Computed values

1. Sc4Rh2PtGa (R-3m), substitutional Sn on the Ga site, 1 of 4 replaced: HSE06 DOS within ~0.4 eV of E_F 0.382 states/eV per atom
2. nickel disilicide (I4/mmm), neutral Ni-on-Si antisite defect, 24-atom supercell at -0.75% (001) epitaxial strain: LDA DOS within ~0.4 eV of E_F 0.310 states/eV per atom
3. Ta3MoAs3P (Cm): SOGGA DOS within ~0.4 eV of E_F 0.379 states/eV per atom
4. Mn6FePt (P4/mmm), substitutional Os on the Fe site, 1 of 4 replaced: PBEsol (remark: doubtful) DOS within ~0.4 eV of E_F 1.000 states/eV per atom, spin polarization around the Fermi energy 1.18 %, net μ_spin per cell 6.224 μ_B, maximum site-projected spin moment 2.564 μ_B
5. Ca2Au4Zn3Ga (C222), substitutional Ag on the Au site (site 3 of 3), 1 of 12 replaced: HSE06 (remark: doubtful: the cells may differ in a second way, such as a distortion that only some of them made, so their differences needn't come from the stated change) DOS within ~0.4 eV of E_F 0.337 states/eV per atom
6. Y3CuAl3Ge2 (P31m), neutral Al monovacancy, supercell of 27 atoms: r2SCAN DOS within ~0.4 eV of E_F 0.413 states/eV per atom
7. Nb2Sn2S7Se (P3m1), neutral S-on-Sn antisite (site 2 of 2), 36-atom cell: HISS DOS within ~0.4 eV of E_F 0.274 states/eV per atom
8. SrCo6S8 (R-3): r2SCAN (remark: doubtful: the average over energy may be far from the value at the Fermi level itself, and can even change the other way) DOS within ~0.4 eV of E_F 0.536 states/eV per atom
9. ditungsten boride (I4/mcm), substitutional P on the B site, 1 of 8 replaced: r2SCAN DOS within ~0.4 eV of E_F 0.518 states/eV per atom
10. ZrIr2Ni (P4/mmm): BLYP DOS within ~0.4 eV of E_F 0.798 states/eV per atom
11. ordered CaMg0.25Zn0.75 (I4/mmm): r2SCAN DOS within ~0.4 eV of E_F 0.700 states/eV per atom
12. Ba2LaHfO6 (C2/m): MS2 DOS within ~0.4 eV of E_F 0.918 states/eV per atom